Formula; Space group; System; Method; Result
monoclinic Ti5CN4; C2/m; -3% biaxial strain in the (001) plane, other dimensions held; LDA; density of states within about 0.2 eV of the Fermi level 0.329 states/eV per atom
CuSe; F-43m; -; GGA-PBE; "density of states within about 0.2 eV of the Fermi level 0.842 states/eV per atom; mean Fermi velocity 5.089 10⁵ m/s"
cubic SnAg3; Fm-3m; -; SCAN; "density of states within about 0.2 eV of the Fermi level 0.219 states/eV per atom; mean Fermi velocity 11.93 10⁵ m/s"
cubic Mo; Im-3m; -; LDA; "density of states within about 0.2 eV of the Fermi level 0.623 states/eV per atom; mean Fermi velocity 8.088 10⁵ m/s"